PBEsol+SOC run on In2MnTeO8 in Cmmm finished: theoretical widest gap near the Fermi level = 0.332 eV, theoretical gap between filled and empty levels = 0.332 eV
MACE-MPA-0 (machine-learned potential) run on TaWCr2 in Fm-3m finished: shear modulus (Hill average) = 82.70 GPa, Young's modulus (Hill average) = 226.2 GPa, elastic constant C11 = 469.3 GPa, elastic constant C12 = 191.6 GPa, elastic constant C44 = 57.66 GPa, Poisson's ratio (Hill average) = 0.367
PBEsol run on La4Cu3S4O4 in #42, neutral Cu monovacancy (VCu) (site 1 of 2), 30-atom simulation cell, with respect to the elemental phases (remark: doubtful: it relaxed to a cell whose proportions differ from the given one's by over 8%) finished: formation energy = 0.94 eV
PBEsol run on SnPbGe6Se6Te2 in Pm finished: density = 6.374 g/cm³, mean distance to the nearest neighbour = 2.765 Å, lattice constant a = 7.028 Å, lattice constant b = 4.054 Å, lattice constant c = 13.83 Å, β of the conventional cell = 99.75 °
r2SCAN+D3(BJ) run on HgB2C8N8 in #164, neutral B monovacancy (VB), 38 atoms per supercell (remark: doubtful: the run may have ended in a false, metastable or unconverged electronic or spin state) finished: theoretical gap between filled and empty levels = 0.000 eV
PBEsol run on Ca3Ru4Ge4 in #217, neutral Ru monovacancy (VRu), 44 atoms per supercell finished: density of states within about 0.4 eV of the Fermi level = 0.519 states/eV per atom
r2SCAN+D3(BJ)-ATM run on Ca3MgPd8 in #8, neutral interstitial C atom (C_i), 36-atom simulation cell, with respect to the elemental phases (remark: doubtful) finished: formation energy = 1.96 eV
HSE03 run on Ni2B in Pnma, neutral B interstitial, 24-atom cell finished: density of states within about 0.4 eV of the Fermi level = 0.316 states/eV per atom